Calculated properties

ZrSnGe4Si2O16 [#8] by TASK => harmonic average of the effective mass of holes over crystal directions 1.438 mₑ